Simulation summary

Task: estimate the r²SCAN+U (on a learned potential's structures, which DFT didn't relax again where its forces were small, with any size correction from that potential's own relaxations) result for GdCu6O8Cl [No. 225] (ion: O, by: vacancy, directions: 3).
Answer: 3D O vacancy migration barrier 1.94 eV